InAl5AsSb5 (space group P3m1), cadmium atom occupying an aluminum lattice site (site 1 of 5), 1 out of 20 by DFT-PBEsol (remark: doubtful) => net magnetic moment of the simulation cell (spin only) 0.331 Bohr magnetons, largest on-site spin moment 0.037 Bohr magnetons
Ti2TaMo6 (space group C2/m), (010) surface, 6.6 Å film by DFT-HSE06 => N(E) within ~0.2 eV of EF 0.846 states/eV per atom
Hf3Ti2Se9Te (space group P3m1), neutral titanium vacancy defect (next to 6 Se), 45-atom supercell, referenced to the pure elements by DFT-r2SCAN (remark: doubtful: it includes the strain energy of another functional's geometry) => ΔEf 5.07 eV
Hf4GeC2Bi (space group P-6m2) by DFT-PBEsol => lowest optical-branch frequency at the BZ center (negative for an imaginary mode) 52.95 cm^-1